{"compound": "α-cristobalite SiO2(101) with 4.9 Q³ silanols/nm²", "system": "C atom (in C9H22N3, which has no bond to the surface; bonded to 3 H and N; one of 2 alike) of reacted N,N'-diisopropyl-N'',N''-dimethylguanidine (turned into C9H22N3 (with H from the slab, with no bond to the surface)), adsorbed at an areal density of 0.61/nm²", "method": "PBEsol ΔSCF on r²SCAN+rVV10 geometries", "remark": "its lab check passed, but had no case like this; other products may be lower", "core-level C 1s binding energy (from the vacuum level of the adsorbate-free surface, calibrated to one measured line) [eV]": 291.62}